Simulation summary

Task: estimate the derived from AMSET without the carriers' screening of phonons (r2SCAN's bands fitted to HSE06's, with spin-orbit coupling), and from the phonons' Boltzmann equation (r2SCAN) result for Cu₄CdZnO₈ in I4̄m2.
Answer: n-type zT_max at 900 K with κ_lat extrapolated from 300 K 0.3

Task: estimate the derived from AMSET without the carriers' screening of phonons (r2SCAN's bands fitted to HSE06's, with spin-orbit coupling), and from the phonons' Boltzmann equation (r2SCAN) result for Pd3SnO8 in P21/c.
Answer: n-type zT_max at 900 K with κ_lat extrapolated from 300 K 0.19

Task: estimate the derived from AMSET without the carriers' screening of phonons (r2SCAN's bands fitted to HSE06's, with spin-orbit coupling), and from the phonons' Boltzmann equation (r2SCAN) result for spinel zinc rhodium oxide (temperature: 300).
Answer: n-type zT_max at 900 K with κ_lat extrapolated from 300 K 0.15

Q: What does derived from AMSET without the carriers' screening of phonons (r2SCAN's bands fitted to HSE06's, with spin-orbit coupling), and from the phonons' Boltzmann equation (r2SCAN+U) give for AgCu₃O₂ in Ibam (temperature: 300)?
A: The n-type zT_max at 900 K with κ_lat extrapolated from 300 K is 0.79.

Q: What does derived from AMSET without the carriers' screening of phonons (r2SCAN's bands fitted to HSE06's, with spin-orbit coupling), and from the phonons' Boltzmann equation (r2SCAN) give for BaCuScS₃ in Cmcm?
A: The n-type zT_max at 900 K with κ_lat extrapolated from 300 K is 0.32.

Q: What does derived from AMSET without the carriers' screening of phonons (r2SCAN's bands fitted to HSE06's, with spin-orbit coupling), and from the phonons' Boltzmann equation (r2SCAN) give for ZnAu₂O₄ in C2/m (temperature: 300)?
A: The n-type zT_max at 900 K with κ_lat extrapolated from 300 K is 0.18.

Task: estimate the derived from AMSET without the carriers' screening of phonons (r2SCAN's bands fitted to HSE06's, with spin-orbit coupling), and from the phonons' Boltzmann equation (r2SCAN) result for silver gallium telluride in Pna2₁ (temperature: 300).
Answer: n-type zT_max at 900 K with κ_lat extrapolated from 300 K 1.01

Task: estimate the derived from AMSET without the carriers' screening of phonons (r2SCAN's bands fitted to HSE06's, with spin-orbit coupling), and from the phonons' Boltzmann equation (r2SCAN) result for Zn₃Sb₂Se₆ in I4̄3m (temperature: 300).
Answer: n-type zT_max at 900 K with κ_lat extrapolated from 300 K 0.42